{"compound": "reaction Ru(Me-amd)2* → Ru(CH3NC(CH3)NCH2)(Me-amd)* + H* on Ru(0001)", "system": "Me-amd: N,N'-dimethylacetamidinate", "method": "harmonic transition-state theory on r2SCAN+rVV10//rev-vdW-DF2", "remark": "the same calculation in rev-vdW-DF2 missed its lab check on barriers", "log10 of the forward rate constant in s⁻¹ (200 °C)": 9.6, "log10 of the forward rate constant in s⁻¹ (300 °C)": 10.2, "log10 of the forward rate constant in s⁻¹ (400 °C)": 10.6, "log10 of the backward rate constant in s⁻¹ (300 °C, per site at unit coverages)": 5.1}
{"compound": "MoN(CO)2* → Mo(CO)2* + N* on Mo(110)", "method": "harmonic transition-state theory on r2SCAN+rVV10//rev-vdW-DF2", "remark": "the same calculation in rev-vdW-DF2 missed its lab check on barriers", "log10 of the forward rate constant in s⁻¹ (200 °C)": 5.3, "log10 of the forward rate constant in s⁻¹ (300 °C)": 6.6, "log10 of the forward rate constant in s⁻¹ (400 °C)": 7.5, "log10 of the backward rate constant in s⁻¹ (300 °C, per site at unit coverages)": 8.2}